1. Cu8O3S [P-42m]: GGA-PBE electron effective mass 0.37 mₑ
2. Ba2BiNbO6 [Amm2]: GGA-PBEsol average volume per atom 17 Å³/atom